Computed values

bare Rh(111), surface Rh atom (bonded to H and 9 Rh; level with the adsorbate-free surface's top heavy atom; one of 2 alike) beside reacted SiH2 (split into SiH (on Rh) and H (on Rh)), coverage 1.01 per nm² by r2SCAN+rVV10 (remark: other products may be lower) → internuclear distance of the rhodium-hydrogen bond 1.88 Å, length of the shortest rhodium–rhodium bond 2.64 Å, max. Rh-Rh bond distance 2.74 Å